- YNbO4 (P2/c): DFT (PBEsol) B_0 161 GPa
- Zn6In2N (Fm-3m): DFT (PBEsol) B_0 86 GPa